DFT results

| Compound | Symmetry | Case | Method | Remark | Result |
|---|---|---|---|---|---|
| amorphous Ga-Zn oxide (Ga:Zn = 1:5) | - | O atom (bonded to 2 Ga and 2 Zn; to 1 Ga and 3 Zn without the defect; 2.31 Å from the defect) at an O vacancy (charge 0; the missing O was bonded to 2 Ga and 1 Zn; nearest metals Ga at 1.3 Å, Ga at 1.5 Å, Zn at 2.6 Å, Zn at 3.1 Å and Zn at 3.1 Å) | r2SCAN meta-GGA | such values missed their lab check; a learned potential made the glass | ¹⁷O C_Q -3.73 MHz; asymmetry parameter of the nuclear quadrupole interaction 0.67 |
| an interstitial O2 molecule in amorphous In-Ga-Zn oxide (In:Ga:Zn = 1:1:2) | - | Fermi level at the conduction band minimum, against O2 gas | r2SCAN meta-GGA | a learned potential made the glass; not checked against measurements, and a related check on crystals missed; without dispersion | SD of E_f over sites next to voids (q = -2) 0.56 eV |
| Ti at the Σ3 (112)[1-10] symmetric tilt grain boundary (coherent twin) in bcc W | - | substituting for W, 2.71 solute atoms per nm² | r2SCAN meta-GGA | the solute's site lies off the boundary plane | nearest-neighbour Ti–W spacing (minimum) 2.77 Å; Bader charge of the Ti solute 1.29 e; additional expansion perpendicular to the boundary plane vs. the clean boundary 0.00 Å |
| cubic OsSi | Pm3̄m, no. 221 | unsupported nanowire of diameter 0.47 nm with its axis along [100], made, 4 atoms per unit cell, composition Os₂Si₂ | r2SCAN meta-GGA | magnetic here, unlike the bulk, perhaps spuriously | mean bond-length relaxation (d_relaxed − d_ideal)/d_ideal from the ideal cut -4.5 %; greatest width of the nanowire between atomic centres 2.7 Å |
| Y-for-Ta substitution in amorphous Ta₅₀N₃₂O₁₈ | - | mean across local environments, one per site | RPBE on r2SCAN geometries | not checked against measurements; a learned potential made the glass; sites were chosen for an easy hop of the host's atom | vacancy exchange barrier with a neighboring Ta vacancy 0.42 eV |
| wurtzite GaN | - | Mg_Ga-Mn_Ga, charge 0, spin 3/2, about Cs symmetry, nucleus: Ga with 4 N at 1.94 to 1.98 Å, 3.18 Å from the atom with the most spin, mean of 2 alike | r2SCAN on HSE06 geometries | - | ⁶⁹Ga nuclear quadrupole coupling eQV_zz/h 11.0 MHz; site spin magnetisation (Voronoi-cell integration) 0.014 electrons |
| the reaction Al(CH3CH(CH2)CH3)3F* → Al(CH3CH(CH2)CH3)2F* + CH3CH(CH2)CH3* on Al/Ru-terminated RuAl(110) | - | - | rev-vdW-DF2 | - | stretched Al-C bond length in the TS geometry (bond breaking) 2.81 Å; magnitude of the imaginary frequency at the transition state in the rigid-slab approximation 71 cm-1; net Bader charge of the adsorbate at the transition state -0.59 e; ZPE correction to Ea,fwd -0.01 eV |
| Si(100)-(2×1), with one Cl on each dimer atom | - | etch step (*Si)2SiCl2 + Br(g) → (*Si)SiBrCl2 + *Si• (Br• breaking the Si-Si back bond; once the site has reacted with 1 Cl2), 1.18 nm² cell | r2SCAN+rVV10 | this method missed its lab check on barriers; includes the strain of a crowded layer; semilocal DFT tends to lower or remove radicals' barriers; the path was followed in a higher electronic state; without the halogen atom's spin-orbit coupling | transition-state energy vs. reactants at infinite separation -0.20 eV |
| Cl_O in amorphous In-Ga-Zn-O (In:Ga:Zn = 1:3:6) | - | O site originally coordinated by two Ga at 1.82 and 1.83 Å and one Zn at 1.98 Å | HSE06 hybrid DFT | a learned potential made the glass; not checked against measurements; one site in one model; includes a lasting rearrangement of the glass | Fermi level, counted upwards from the conduction band minimum, at which the ion takes two electrons and parts into a neutral O vacancy and a distant ion (charge +1) -0.07 eV |
| oxygen vacancy with an added fluorine atom near the interface of orthorhombic Hf₀.₅Zr₀.₅O₂(100) deposited on amorphous SiO₂ | - | orthorhombic Hf₀.₅Zr₀.₅O₂ side, distance to interface 2 = 1.8 Å | r2SCAN meta-GGA | one site in one model; not checked against measurements | passivation energy referenced to molecular F₂, negative when exothermic, with EF at mid-gap of orthorhombic Hf₀.₅Zr₀.₅O₂ -5.40 eV; passivation reaction energy (negative if exothermic) from HF, releasing 1/2 H2 (Fermi level at mid-gap of orthorhombic Hf0.5Zr0.5O2) -2.59 eV |
| initially clean Al(111) with 10.9 H atoms added per nm² | - | recoil ejection of AlH from the surface, kick along the outward normal to the group AlH as a whole, which has 3 Al-Al and 3 Al-H bonds to the surface and whose Al lies 1.58 Å below the highest atom, 0.83 nm² cell at 0 K, one trajectory after a recoil of 4.123 eV, the departing fragment being the kicked atoms with any ligands that hung on them, less any that have broken away | r2SCAN molecular dynamics | the fragment may still share charge with the slab where its flight was stopped | elevation gain of the departing fragment at 9.92 fs 0.51 Å; elevation gain of the departing fragment at 21.53 fs 1.03 Å; elevation gain of the departing fragment at 36.63 fs 1.53 Å; elevation gain of the departing fragment at 52.77 fs 2.02 Å; elevation gain of the departing fragment at 69.83 fs 2.50 Å; elevation gain of the departing fragment at 94.53 fs 3.00 Å |
| SnO₂ glass | - | reaction Sn-O + CH3OH → Sn-OCH3 + H-O of one molecule with one Sn-O bond, product structure, from one representative bond of length 2.13 Å between the attacked Sn (bound to 6 O) and the departing O (bound to 3 Sn, at 99° and 105° to the bond) | r2SCAN+rVV10 | a learned potential made the glass; other bonds change too; the molecule falls apart with no barrier; the attacked bond doesn't fully break | Bader charge on Sn at the site of attack 2.56 e; QTAIM charge of the leaving O atom -1.27 e; partial charge (Bader) on the molecule's O -1.23 e; net Bader charge on the transferring H 0.66 e |
| cubic RhSi | P2₁3, no. 198 | unsupported nanowire of diameter 1.3 nm with its axis along [111], made, 84 atoms/cell, cell formula Rh₄₂Si₄₂, 300 K, I ∥ wire axis, site-projected within atomic spheres | r2SCAN meta-GGA | partly reconstructed from the ideal cut | relative contribution of under-coordinated atoms to the ballistic conductance 69.0 % |
| TiN(111)/orthorhombic Hf₀.₅Zr₀.₅O₂/TiN(111) stack | - | O atom (bonded to 1 Zr at 2.02 Å and 3 Ti at 2.07 to 2.12 Å; 2.9 Å from the defect's centre; 1.1 Å outside the electrode's outer plane that the polarization points towards) at Cl on O's site (1.6 Å into the orthorhombic Hf0.5Zr0.5O2 from the electrode's outer plane that the polarization points towards) in a stack | PBEsol ΔSCF on r2SCAN geometries | atoms' shifts narrowly missed their lab check; one small model of the interface; includes a wider rearrangement of the stack; atoms move off their sites; the stack's own moments are left out; the shift's zero is unsure by a few tenths of an eV | O 1s core-level shift vs. the average line 3–5.5 Å from the metal in pristine orthorhombic Hf₀.₅Zr₀.₅O₂ -0.27 eV; initial-state part of the O 1s shift (relative to the mean line 3 to 5.5 Å from the metal in the orthorhombic Hf0.5Zr0.5O2 without the defect) 0.10 eV; final-state (screening) part of the O 1s shift (relative to the mean line 3 to 5.5 Å from the metal in the orthorhombic Hf0.5Zr0.5O2 without the defect) -0.37 eV |
| reaction [Cr(C₂H₆O₇P₂)(H₂O)₄]⁺(aq) ⇌ [Cr(C₂H₅O₇P₂)(H₂O)₄](aq) + H⁺(aq) | - | ligand, in any protonation state: 1-hydroxyethane-1,1-diphosphonate | ωB97M-V/C-PCM//B3LYP-D4 with no outer waters and a literature proton hydration energy | the same calculation in ωB97M-V/SMD missed its lab check | −log₁₀ Ka (T = 25 °C) -2.5 |
| zinc substituting for aluminum near the interface of amorphous Al₂O₃ on amorphous InGaZnO₄ | - | interface 2, depth 4.9 Å into a-Al₂O₃, 5 oxygen neighbors | HSE06 hybrid DFT | one site in one model; shallow levels aren't counted | equilibrium charge state for EF = E_VBM of a-InGaZnO₄ 1 e; stable charge state with the Fermi level at the conduction band minimum of a-InGaZnO₄ -1 e |